Simulation summary

According to r2SCAN, the Sr-Au-Ga compound SrAu2Ga2 [I4/mmm] has an average volume per atom of 21.5 Å^3/atom.
At the r2SCAN level, K3CoS3 [C2/m] shows an average volume per atom of 28.0 Å^3/atom.